Simulation summary

formula; symmetry; functional; result; measured
RhAsTe; Pca21; HSE06; "lattice parameter a 6.154 angstrom; lattice parameter b 6.166 angstrom; unit-cell edge length c 6.157 angstrom; ρ 8.683 g/cm3; average distance from each atom to its closest neighbor 2.517 angstrom; minimum nearest-neighbour distance 2.475 angstrom"; RhAsTe (pyrite type, Pa-3): density 8.66 g/cm³ (298 K, X-ray density)
Zr2TiNi4Sb4; I-42m; r2SCAN; "lattice parameter a 6.006 angstrom; unit-cell edge length c 11.91 angstrom"; -